DFT results

- bare Cu2O(111), ordered monolayer of the thiol C11H24OS (R-SH → RS* + H*, R = 11-hydroxyundecyl, H* on a surface anion), 3.23 molecules per nm², 1 per cell: BEEF-vdW on rev-vdW-DF2 geometries (remark: not checked against measurements; a non-stoichiometric surface may be more stable; includes a rearrangement of the surface) per-molecule reaction energy ΔEr (from the uncoated surface and gaseous reactant, ΔEr < 0 favorable) -2.30 eV